RPBE//rev-vdW-DF2 run on *SiClN(CH₃)₂ → *N(CH₃)₂ + *SiCl on the Si-terminated (111) facet of CoSi₂ (remark: not checked against measurements) finished: ΔE of reaction with adsorbates at infinite separation = -0.06 eV
rev-vdW-DF2//r2SCAN+rVV10 run on amorphous SiO2 with 4.1 OH per nm², reaction Mo(cht)(CO)3 → Mo(cht)(CO)2* + CO (Mo(cht)(CO)3 = tricarbonyl(cycloheptatriene)molybdenum) at a full inhibitor layer of bis(dimethylamino)dimethylsilane (bound by SiMe2(NMe2)2 + H* → SiC4H12N* + C2H7N; 2.1 per nm²), 1.45 nm² cell (remark: not checked against measurements; one patch of a glass that a learned potential made; other bonds change too; the slab has a lower form) finished: adsorbed-product state energy with respect to the isolated reactants = 1.16 eV, energy of the separated products relative to the separated reactants = 1.29 eV
optB88-vdW//rev-vdW-DF2 run on decomposition of SiBr₃CH₃* into SiBr₃* + CH₃* on the Si-terminated (021) facet of TiSi₂ in the C49 structure (cell axes a < c < b) (remark: not checked against measurements) finished: ΔE of reaction with adsorbates at infinite separation = -0.71 eV
RPBE//rev-vdW-DF2 run on reaction Mo((CH3)3CN)(N(CH3)2)* → Mo((CH3)3CN)* + N(CH3)2* on Mo(321) (remark: this method puts whole depositions too far uphill; a ligand is bound by another atom than usual) finished: ΔE of reaction with adsorbates at infinite separation = -0.75 eV
RPBE//r2SCAN+rVV10 run on F-terminated Ge(100)-(2×1) (one F per dimer atom), etch step (*Ge)GeF3 + HF(g) → *GeH + GeF4(g) (HF breaking the last Ge-Ge back bond; once the site has reacted with 2 F2), 1.28 nm² surface cell (remark: not checked against measurements; may include the relief of strain in an etched pit) finished: energy of the separated products relative to the separated reactants = -0.53 eV
rev-vdW-DF2 run on ligand loss on Rh(211) (Rh(acac)3* → Rh(acac)2* + acac*), acac: acetylacetonate (remark: this method puts whole depositions too far uphill) finished: ΔE of reaction with adsorbates at infinite separation = -2.28 eV
rev-vdW-DF2 run on the reaction MoH2Cp2* + H* → MoH2(Cp)* + CpH* on Si-terminated hexagonal MoSi2(10-11) (remark: this method puts whole depositions too far uphill) finished: ΔE of reaction with adsorbates at infinite separation = -1.86 eV
r2SCAN+rVV10 run on clean (0001) surface of ruthenium, reaction HfI4 → HfI3* + I* at a full inhibitor layer of ethanol (bound by EtOH → C2H5O* + ½ H2; 5.7 per nm²), less one molecule per cell,, 1.57 nm² supercell (remark: not checked against measurements; the inhibitors move aside, over an unknown barrier) finished: adsorbed-product state energy with respect to the isolated reactants = -3.48 eV
rev-vdW-DF2//r2SCAN+rVV10 run on Si(100)-(2×1), with one H on each dimer atom, reaction Si-H* + Ru(EtCp)(dmpd) → Si-Ru(dmpd)* + EtCpH (with further changes of bonds; Ru(EtCp)(dmpd) = (2,4-dimethylpentadienyl)(ethylcyclopentadienyl)ruthenium), 1.18 nm² cell (remark: not checked against measurements; other bonds change too) finished: energy of the separated products relative to the separated reactants = 0.48 eV, desorption energy of the gaseous by-product = 0.21 eV
rev-vdW-DF2//r2SCAN+rVV10 run on TiN(111) with a full monolayer of O at the next-layer N lattice sites and 1/3 ML H bonded to O, reaction O-H* + MoOCl4 → O-MoOCl3* + HCl, 0.93 nm² supercell (remark: not checked against measurements) finished: adsorbed-product state energy with respect to the isolated reactants = -1.16 eV, energy of the separated products relative to the separated reactants = -0.74 eV, desorption energy of the gaseous by-product = 0.43 eV
optB88-vdW//rev-vdW-DF2 run on the reaction SiHCl3* → SiHCl2* + Cl* on Si-terminated TaSi2(10-12) (remark: not checked against measurements) finished: ΔE of reaction with adsorbates at infinite separation = -0.84 eV
optB88-vdW//rev-vdW-DF2 run on surface step WO₂Cl₂* + Si* → WO₂Cl* + SiCl* on the (110) face of tungsten (remark: this method puts whole depositions too far uphill; a pose with a barely broken bond is lower) finished: ΔE of reaction with adsorbates at infinite separation = 0.04 eV
HSE06-D3(BJ)//r2SCAN+rVV10 run on Cu₂O(100) with 5.6 bridging OH/nm² (model of native copper oxide), reaction O-H* + MoOF4 → O-MoF4(OH)*, 1.43 nm² supercell (remark: not checked against measurements; its electronic state is in doubt) finished: ΔE, separated reactants → adsorbed products, annealed surface = -1.17 eV
r2SCAN+rVV10 run on amorphous TiO₂ with 4.1 OH/nm², reaction [C2H3O2]* + MoO2Cl2 → Cl* + [C2H3O2]MoO2Cl* at a full inhibitor layer of acetic acid (bound by AcOH + OH* → C2H3O2* + H2O; 4.1 per nm²), less one molecule per cell,, 1.46 nm² supercell (remark: not checked against measurements; one patch of a glass that a learned potential made) finished: adsorbed-product state energy with respect to the isolated reactants = -0.54 eV
optB88-vdW//rev-vdW-DF2 run on reaction Co(Me-amd)* + H* → Co* + HMe-amd* on Co/Si-terminated CoSi(100), HMe-amd: N,N'-dimethylacetamidine, Me-amd: N,N'-dimethylacetamidinate (remark: this method puts whole depositions too far uphill) finished: ΔE of reaction with adsorbates at infinite separation = 0.82 eV
optB88-vdW//rev-vdW-DF2 run on elementary step SiHF* + * → SiF* + H* on Ir(111) (remark: not checked against measurements) finished: ΔE of reaction with adsorbates at infinite separation = -0.76 eV
rev-vdW-DF2 run on the reaction RhH(CO)2* → Rh(CO)2* + H* on Al/Rh-terminated RhAl(110) (remark: this method puts whole depositions too far uphill) finished: ΔE of reaction with adsorbates at infinite separation = -0.44 eV
RPBE//rev-vdW-DF2 run on the reaction CH3C(CH2)C(CH2)CH2* → CH2C(CH2)C(CH2)CH2* + H* on Ru/Si-terminated CsCl-type RuSi(110) (remark: not checked against measurements) finished: ΔE of reaction with adsorbates at infinite separation = 0.64 eV
RPBE//r2SCAN+rVV10 run on H/Si(001)-(2×1) with one Ge atom at the nearest like surface site not directly bonded to the active site, reaction H* + H* → H2(g) (recombinative desorption) at the two atoms of one dimer (Si-H and Si-H), 2.36 nm² surface cell (remark: not checked against measurements) finished: ΔE_rxn (separated products) = 1.84 eV, pre-desorption reaction energy (to adsorbed products) = 1.86 eV, desorption energy of the gaseous product = -0.02 eV
optB88-vdW//rev-vdW-DF2 run on Ti(C₂H₅)F₃* + H* → TiF₃* + C₂H₆* on γ-TiAl(110) (Al termination) (remark: this method puts whole depositions too far uphill) finished: ΔE of reaction with adsorbates at infinite separation = 0.47 eV
rev-vdW-DF2//r2SCAN+rVV10 run on a-Si₃N₄ with an areal density of 4.3 per nm² for NH₂ and 4.3 per nm² for NH, reaction ethanedithiol → C2H5S2* + H* (by S-H scission, opening one of the surface's Si-N bonds; ethanedithiol = 1,2-ethanedithiol), 1.16 nm² supercell (remark: not checked against measurements; its edge-sharing tetrahedra may be unusually reactive; one patch of a glass that a learned potential made; the slab has a lower form) finished: adsorbed-product state energy with respect to the isolated reactants = -0.66 eV
optB88-vdW//rev-vdW-DF2 run on fragmentation of surface-bound Ni(cyclo[CCHCHCHCH]) into Ni and cyclo[CCHCHCHCH] adsorbates on the (110) face of NiAl (Al/Ni-terminated) (remark: this method puts whole depositions too far uphill) finished: ΔE of reaction with adsorbates at infinite separation = 0.66 eV
r2SCAN+rVV10 run on Co(0001), with a full layer of H in fcc hollows, reaction BuSH → SBu* + H* (by S-H scission; BuSH = butanethiol), 0.84 nm² cell (remark: not checked against measurements) finished: adsorbed-product state energy with respect to the isolated reactants = 0.17 eV
RPBE//rev-vdW-DF2 run on the reaction CHOH* → CH* + OH* on Cu(111) (remark: not checked against measurements) finished: ΔE of reaction with adsorbates at infinite separation = 0.12 eV